Calculated properties

[PBEsol ΔSCF on r2SCAN+rVV10 geometries] Ru(0001), with a full layer of H in fcc hollows, surface Ru atom (bonded to 2 H and 9 Ru; level with the adsorbate-free surface's top heavy atom; one of 3 alike) beside reacted CF3 (turned into CHF3 (with H from the slab, with no bond to the surface)), coverage 0.99 per nm² (remark: its lab check passed, but had no case like this; other products may be lower): binding energy Eb of the ruthenium 3d5/2 level with respect to the Fermi energy after calibration to one experimental line = 279.75 eV, EB(Ru 3d5/2) − EB(substrate Ru 3d5/2) = -0.25 eV
[r2SCAN ΔSCF on r2SCAN+rVV10 geometries] bare RuAl(110), surface Ru atom (bonded to 6 Al and 4 Ru, and to Mo of the adsorbate; level with the adsorbate-free surface's top heavy atom) beside reacted MoOCl4 (split into Cl3MoO (on Al and Ru) and Cl (on Al and Ru)), coverage 1.00 per nm² (remark: its lab check passed, but had no case like this; its calibration, in a metal, may not carry over; other products may be lower): binding energy Eb of the ruthenium 3d5/2 level with respect to the Fermi energy after calibration to one experimental line = 279.27 eV